| compound | space group | functional | volume [Å³ per atom] |
|---|---|---|---|
| monoclinic Zr2WCr2Mo | C2/m | PBEsol | 16.3 |